Calculated properties

crystal, space group, system, functional, remark, result
CsSbCl6, No. 148, biaxially strained by +2.4% in the (0001) plane, WC, -, strain energy -0.496 meV atom⁻¹; mean in-plane normal stress in the tension-positive convention 0.157 GPa
intermetallic MgZrIrIn, No. 216, uniaxial [110] strain of +3%, PET-OMat-S (machine-learned potential), -, "strain energy 6.943 meV atom⁻¹; σ (uniaxial, tension positive) 4.090 GPa"
zinc indium oxide (Zn3In2O6), No. 160, "(0001)-plane biaxial strain: +3%, cell clamped out of plane", GGA-PBEsol, -, strain energy 24.04 meV atom⁻¹; mean in-plane normal stress in the tension-positive convention 9.355 GPa
ordered MoS0.75Se0.25Te, No. 156, biaxially strained by +0.8% in the (0001) plane, rVV10, -, strain energy 1.618 meV atom⁻¹; mean in-plane normal stress in the tension-positive convention 1.385 GPa
Bi2O2Se, No. 139, uniaxial [100] strain of +0.5%, r2SCAN+D3(BJ), -, "strain energy 0.181 meV atom⁻¹; σ (uniaxial, tension positive) 0.641 GPa"
Al4NP3, No. 38, "(001)-plane biaxial strain: +1.5%, cell clamped out of plane", r²SCAN, -, strain energy 5.505 meV atom⁻¹; mean in-plane normal stress in the tension-positive convention 3.273 GPa
Sr2P2O7, C2/m, +3.38% shear strain between [001] and [010], MACE-MPA-0 (machine-learned potential), -, strain energy 1.824 meV atom⁻¹; stress in shear 1.136 GPa
CuAgB2S2Se2, No. 5, biaxially strained by +1.6% in the (010) plane, GGA-PBEsol, -, strain energy 2.895 meV atom⁻¹; mean in-plane normal stress in the tension-positive convention 1.766 GPa
HfSeTe, No. 156, biaxially strained by +2% in the (0001) plane, optB88-vdW, -, strain energy 6.625 meV atom⁻¹; mean in-plane normal stress in the tension-positive convention 1.983 GPa
Bi2OS2, P4/nmm, +2.25% shear strain between [001] and [100], rVV10, -, strain energy 0.470 meV atom⁻¹; stress in shear 0.293 GPa
beryllium telluride (BeTe), No. 216, uniaxial [001] strain of -1.5%, MACE-MPA-0 (machine-learned potential), -, "strain energy 1.018 meV atom⁻¹; σ (uniaxial, tension positive) -0.921 GPa"
copper niobium oxide (CuNbO3), No. 12, biaxially strained by +3% in the (100) plane, r2SCAN+D3(BJ)-ATM, -, strain energy 6.614 meV atom⁻¹; mean in-plane normal stress in the tension-positive convention 2.613 GPa
tetragonal SrTiO3, I4/mcm, +2% uniaxial strain along [100], PET-MAD-S 1.6 (machine-learned potential), -, "strain energy 3.925 meV atom⁻¹; σ (uniaxial, tension positive) 5.255 GPa"
cubic spinel MgV2O4, -, "uniaxial ε_[001] = +1.6%, ε⊥ = 0", SevenNet-0 (machine-learned potential), not the ground state, "strain energy 1.137 meV atom⁻¹; σ (uniaxial, tension positive) 2.035 GPa"
cubic ZnS, -, biaxially strained by +2% in the (110) plane, Stillinger-Weber (force field), -, strain energy 4.684 meV atom⁻¹; mean in-plane normal stress in the tension-positive convention 1.907 GPa
Pb2AlTaO6, Fm-3m, "-3% biaxial strain in the (001) plane, other dimensions held", WC, -, strain energy 32.62 meV atom⁻¹; mean in-plane normal stress in the tension-positive convention -15.68 GPa